crystal	space group	case	functional	unit-cell edge length a [Å]	cell parameter along the b axis [Å]	c-axis lattice parameter [Å]	average distance from the impurity site to the 2 nearest atoms [Å]	ΔV_atom/V_atom [%]
ZrCl₂I₂	P2/c	substitutional sulfur on the chlorine site, sublattice concentration 1/12	r2SCAN+D3(BJ)	6.392	8.977	6.258	2.418	0.083